Computed values

germanium(II) sulfide in #156, at 600 K | r2SCAN+rVV10 | frequency below which heat is carried in 100 nm grains (50%) 71 cm-1 | frequency below which heat is carried in 100 nm grains (90%) 113 cm-1
Ba4SeS3 in P2/m, at 300 K | r2SCAN+rVV10 | frequency below which heat is carried in 100 nm grains (50%) 58 cm-1 | frequency below which heat is carried in 100 nm grains (90%) 109 cm-1
NaSr3RuO6 in #167, at 600 K | r²SCAN | frequency below which heat is carried in 100 nm grains (50%) 75 cm-1 | frequency below which heat is carried in 100 nm grains (90%) 204 cm-1
Cs3Ac3ThSe8 in #166, at 300 K | r2SCAN+rVV10 | frequency below which heat is carried in 100 nm grains (50%) 35 cm-1 | frequency below which heat is carried in 100 nm grains (90%) 88 cm-1
MnGaMoO6 in #102, at 600 K | r2SCAN+U | frequency below which heat is carried in 100 nm grains (50%) 115 cm-1 | frequency below which heat is carried in 100 nm grains (90%) 270 cm-1
CaSnTeO6 in #149, at 600 K | r²SCAN | frequency below which heat is carried in 100 nm grains (50%) 90 cm-1 | frequency below which heat is carried in 100 nm grains (90%) 228 cm-1
CdZnSe2 in P3m1, at 300 K | r2SCAN+rVV10 | frequency below which heat is carried in 100 nm grains (50%) 49 cm-1 | frequency below which heat is carried in 100 nm grains (90%) 104 cm-1
cupric selenate in #11, at 600 K | r²SCAN | frequency below which heat is carried in 100 nm grains (50%) 71 cm-1 | frequency below which heat is carried in 100 nm grains (90%) 289 cm-1